DFT results

r²SCAN+rVV10 gives La3SbS6 (Cmc2_1) a volume of 27.1 Å³ per atom.

r2SCAN predicts that Ba3In8Sn3 (Immm) has a volume of 30.4 Å³ per atom.

r²SCAN+rVV10 gives C9H12INO3 (P2_1) a volume of 10.1 Å³ per atom.

r²SCAN+U gives Sr2MnRuO6 (I4/m) a volume of 12.0 Å³ per atom.

r2SCAN gives La2CoSi2 (C2/m) a volume of 22.7 Å³ per atom.

r2SCAN predicts that Dy6CrSi2S14 (P1) has a volume of 20.6 Å³ per atom.

r²SCAN+rVV10 predicts that K2LiLuBi2 (Ibam) has a volume of 34.9 Å³ per atom.

r2SCAN predicts that Na4PdIn3O8 (C2/m) has a volume of 12.2 Å³ per atom.